{"compound": "MoCrO6", "space_group": "P2_1/c", "method": "DFT (r2SCAN)", "net spin moment [μ_B/atom]": 0.00}
{"compound": "VYO4", "space_group": "I4_1/amd", "method": "DFT (r2SCAN)", "net spin moment [μ_B/atom]": 0.00}